With r²SCAN, we obtain for GdY₂Rh₂PdTl₃ (Amm2) a Tl 6p contribution to N(E_F) in states per eV per Tl atom of 0.62.

With r²SCAN, we obtain for Ru₂ZrGa (P4/mmm) a Ru 4d contribution to N(E_F) in states per eV per Ru atom of 0.64, a Zr 4d contribution to N(E_F) in states per eV per Zr atom of 0.41, a Ga 4s contribution to N(E_F) in states per eV per Ga atom of 0.016 and a Ga 4p contribution to N(E_F) in states per eV per Ga atom of 0.21.

Calculations on MoFe₂Ni (I4̄m2) with r²SCAN yield a Mo 4d contribution to N(E_F) in states per eV per Mo atom of 0.78, a Fe 3d contribution to N(E_F) in states per eV per Fe atom of 0.51 and a Ni 3d contribution to N(E_F) in states per eV per Ni atom of 0.32.

With r²SCAN, we obtain for Ba₂In₆Sn (P3̄m1) a Ba 5d contribution to N(E_F) in states per eV per Ba atom of 0.47, an In 5s contribution to N(E_F) in states per eV per In atom of 0.077, an In 5p contribution to N(E_F) in states per eV per In atom of 0.31, a Sn 5s contribution to N(E_F) in states per eV per Sn atom of 0.076 and a Sn 5p contribution to N(E_F) in states per eV per Sn atom of 0.20.

With r²SCAN, we obtain for Mn4AlGe (Pmc21) a Mn 3d contribution to N(E_F) in states per eV per Mn atom of 0.78, an Al 3p contribution to N(E_F) in states per eV per Al atom of 0.22, a Ge 4s contribution to N(E_F) in states per eV per Ge atom of 0.037 and a Ge 4p contribution to N(E_F) in states per eV per Ge atom of 0.25.

Calculations on Ba₃AgAs₄ (Immm) with r²SCAN+rVV10 yield a Ba 5d contribution to N(E_F) in states per eV per Ba atom of 0.12, an Ag 4d contribution to N(E_F) in states per eV per Ag atom of 0.095, an As 4s contribution to N(E_F) in states per eV per As atom of 0.008 and an As 4p contribution to N(E_F) in states per eV per As atom of 0.26.

With r²SCAN, we obtain for La₂MgPt₃Ga₄ (P4̄m2) a La 5d contribution to N(E_F) in states per eV per La atom of 0.80, a La 4f contribution to N(E_F) in states per eV per La atom of 0.081, a Pt 5d contribution to N(E_F) in states per eV per Pt atom of 0.28, a Ga 4s contribution to N(E_F) in states per eV per Ga atom of 0.032 and a Ga 4p contribution to N(E_F) in states per eV per Ga atom of 0.57.

With r²SCAN, we obtain for Zr₃Pd₄P₄ (Immm) a Zr 4d contribution to N(E_F) in states per eV per Zr atom of 0.62, a Pd 4d contribution to N(E_F) in states per eV per Pd atom of 0.14 and a P 3p contribution to N(E_F) in states per eV per P atom of 0.10.

With r²SCAN, we obtain for Ag₁₄GaSn (Amm2) an Ag 4d contribution to N(E_F) in states per eV per Ag atom of 0.038, a Ga 4s contribution to N(E_F) in states per eV per Ga atom of 0.14, a Ga 4p contribution to N(E_F) in states per eV per Ga atom of 0.43, a Sn 5s contribution to N(E_F) in states per eV per Sn atom of 0.11 and a Sn 5p contribution to N(E_F) in states per eV per Sn atom of 0.43.

With r²SCAN, we obtain for Y₂Pd₃Pt₃ (Pmmm) an Y 4d contribution to N(E_F) in states per eV per Y atom of 0.33, a Pd 4d contribution to N(E_F) in states per eV per Pd atom of 0.40 and a Pt 5d contribution to N(E_F) in states per eV per Pt atom of 0.56.

Calculations on TiPdAgIn (F4̄3m) with r²SCAN yield a Ti 3d contribution to N(E_F) in states per eV per Ti atom of 1.37, a Pd 4d contribution to N(E_F) in states per eV per Pd atom of 0.18, an Ag 4d contribution to N(E_F) in states per eV per Ag atom of 0.086, an In 5s contribution to N(E_F) in states per eV per In atom of 0.015 and an In 5p contribution to N(E_F) in states per eV per In atom of 0.24.

With r²SCAN, we obtain for Fe₂AsP (Pmc2₁) a Fe 3d contribution to N(E_F) in states per eV per Fe atom of 0.15, an As 4s contribution to N(E_F) in states per eV per As atom of 0.002, an As 4p contribution to N(E_F) in states per eV per As atom of 0.020 and a P 3p contribution to N(E_F) in states per eV per P atom of 0.025.